DFT (PBEsol) gives the band of the N-H stretch of hydrogen-bonded NH2 bonded to Mo (one mode per cell) at the reacting site after the step O-MoOCl3* + NH3 → O-MoOCl2(NH2)* + HCl (earlier: MoOCl4 binds at O-H and loses Cl as HCl) on α-cristobalite SiO2(101) with 4.9 single silanols per nm² (1.6 nm² cell) (remark: not checked against measurements; the product may have lower forms; rough, from few k-points) an infrared intensity (per cell, summed over both in-plane directions) of 1800 km/mol.